InAl2NP2 (I-4m2), (100) slab, slab thickness = 9.4 Å | HSE06 | electron affinity (EA) 3.98 eV
cesium manganese tribromide (P6_3/mmc), (10-10) slab, slab thickness = 19.6 Å | PBEsol (remark: not the ground state) | electron affinity (EA) 3.48 eV
CuC3NH4I (P-1), sheet, 2 layers | HSE06+D3 | electron affinity (EA) 3.10 eV
RbKAg2Te2 (P-3m1), (11-20) slab, slab thickness = 9.5 Å | r²SCAN | electron affinity (EA) 2.61 eV
LiFeAl2O6 (C2/m), (010) surface, 12.6 Å film | r2SCAN+rVV10 (remark: not the ground state) | electron affinity (EA) 5.43 eV
nickel selenite (Pnma), (100) slab, slab thickness = 5.8 Å | HSE06 (remark: not the ground state) | electron affinity (EA) 4.23 eV
Cr4SnS8 (F-43m), (001) slab, slab thickness = 10.0 Å | HSE12s | electron affinity (EA) 5.37 eV
cobalt(II) chromate (Cmcm), (110) slab, slab thickness = 8.9 Å | HSE06 | electron affinity (EA) 4.02 eV
SrLaAsS (R3m), (11-20) slab, slab thickness = 4.3 Å | SCAN+rVV10 | electron affinity (EA) 2.16 eV
RuWO5 (Amm2), (110) slab, slab thickness = 4.0 Å | HSE06 (remark: doubtful: the run may have ended in a false, metastable or unconverged electronic or spin state) | electron affinity (EA) 7.53 eV
Sr2GeAsSb (P-1), (100) slab, slab thickness = 13.5 Å | HISS+SOC (remark: doubtful: this k-mesh is coarse for a metal) | electron affinity (EA) 2.86 eV
Li2BaSrBi2 (P-3m1), (11-20) surface, 7.4 Å film | HSE12s | electron affinity (EA) 2.92 eV
InTiF5 (Imm2), (010) slab, slab thickness = 4.5 Å | HSE06 | electron affinity (EA) 4.49 eV
Hf2S3Se (P-3m1), sheet, 1 layer | HSE06+D3 | electron affinity (EA) 5.01 eV
monoclinic HfO2 (P21/c), (100) surface, 5.0 Å film | LDA | electron affinity (EA) 4.09 eV [experiment: HfO2 (phase not stated): electron affinity 2.5 eV]
Rb2TiBr4I2 (C2/m), (010) slab, slab thickness = 11.2 Å | AM05 | electron affinity (EA) 4.46 eV
Zn6S5Se (C2), (100) slab, slab thickness = 17.2 Å | HSE12 | electron affinity (EA) 3.25 eV
K4H3F (I4/mmm), (100) slab, slab thickness = 8.2 Å | HSE06 | electron affinity (EA) 0.64 eV
KGeNO (Pca2_1), (100) slab, slab thickness = 8.6 Å | r²SCAN | electron affinity (EA) 2.18 eV
CsKNaP (P-3m1), (10-10) slab, slab thickness = 4.5 Å | HLE16 | electron affinity (EA) 1.39 eV
PtSbAs (P2_13), (001) slab, slab thickness = 12.4 Å | N12-SX | electron affinity (EA) 4.54 eV
Cu2SnBr6 (R-3), atomically thin sheet, 3 monolayers | HISS | electron affinity (EA) 5.09 eV
AgIBr2 (C2/m), (100) slab, slab thickness = 14.7 Å | rMGGAC | electron affinity (EA) 4.88 eV
Ta2Cr2O11 (R-3m), atomically thin sheet, layer number N = 1 | HSE06+D3 | electron affinity (EA) 6.18 eV
CsRbZn2P2 (P-3m1), (11-20) slab, slab thickness = 6.1 Å | r2SCAN+D3(BJ)-ATM | electron affinity (EA) 2.17 eV
Bi3SbS6, (110) film, about 8 Å thick (on the ordered crystal's own axes), with Te for the outermost S | PBEsol+D3(BJ) | electron affinity (EA) 4.54 eV
KScTi2O6 (C2/c), (001) slab, slab thickness = 11.7 Å | HSE06 | electron affinity (EA) 1.90 eV
hafnium disulphide (R-3m), atomically thin sheet, 2 monolayers | MGGAC | electron affinity (EA) 5.27 eV
ordered WSe0.5Te1.5, substitutional Mo impurity at the W site (next to 2 Se and 4 Te) in a sheet, site fraction 1/12 | PBEsol (remark: doubtful) | electron affinity (EA) 3.70 eV
InTaO3 (C2/m), (100) surface, 9.5 Å film | HISS | electron affinity (EA) 4.15 eV
monoclinic germania (P2_1/c), (001) slab, slab thickness = 9.6 Å | LDA | electron affinity (EA) 5.73 eV
scotlandite (lead(II) sulfite), (010) slab, slab thickness = 10.6 Å | LDA | electron affinity (EA) 3.44 eV